Calculated properties

BaPt2Pb2 (space group P2_1/m); DFT-r2SCAN; density ρ: 12.00 g/cc; energy relative to competing phases: -44 meV atom⁻¹; atomization energy per atom: 4.46 eV atom⁻¹; total density of states (TDOS) at EF: 0.42 per eV per atom